With r²SCAN, we obtain for the O_Ni–O_Ni pair (both O atoms off-center) in nickel monoaluminide (NiAl) in Pm-3m, no. 221 (CsCl type structure, 108-site supercell, 2.64 Å apart, on lattice sites 2.86 Å apart, sharing no host neighbours, one O beside 1 Ni and 4 Al, one O beside 4 Al) an O displacement from the ideal lattice site (larger of 2 distinct values) of 1.42 Å and a minimum O-Al distance of 1.92 Å.